Computed values

HSE06 run on RuPdGaAl (F-43m) finished: bulk modulus B = 201 GPa
MACE-MPA-0 (machine-learned potential) run on MnFeAl (P4/nmm, no. 129) finished: bulk modulus B = 120 GPa
PBEsol run on Ta8Pd (I4/mmm, no. 139) finished: bulk modulus B = 212 GPa
PBEsol run on Sc2ZrCo3 (P4/mmm, no. 123) finished: bulk modulus B = 130 GPa
PET-OMat-S+D3(BJ) (machine-learned potential) run on In3Ga5Se4S4 (Pm, no. 6) finished: bulk modulus B = 31 GPa
HSE06 run on Sc4PdIn3 (P4/mmm) finished: bulk modulus B = 78 GPa
PET-MAD-S 1.6+D3(BJ) (machine-learned potential) run on Mo3S3SeTe2 (Cm, no. 8) finished: bulk modulus B = 43 GPa
PBEsol run on Ir4As4Te3Se (R3, no. 146) finished: bulk modulus B = 161 GPa
MACE-MPA-0 (machine-learned potential) run on Ti3Co2Al (P4/mmm, no. 123) finished: bulk modulus B = 155 GPa
r2SCAN+rVV10 run on MoBr4 (C2/m, no. 12) finished: bulk modulus B = 21 GPa
PBEsol run on YPt2GaSi (P4/nmm) finished: bulk modulus B = 155 GPa
PET-OMAD-S (machine-learned potential) run on W5RuPt4 (P4/mmm, no. 123) finished: bulk modulus B = 305 GPa
PBEsol run on Fr2HCl (R-3m, no. 166) finished: bulk modulus B = 11 GPa
PBEsol run on Ti2Co3Ir3 (R-3m, no. 166) finished: bulk modulus B = 280 GPa
MACE-MPA-0 (machine-learned potential) run on MnPdAu4Ni6 (Pmm2, no. 25) finished: bulk modulus B = 155 GPa
r2SCAN+D3(BJ) run on ZrHf2Se5S (Cm) finished: bulk modulus B = 35 GPa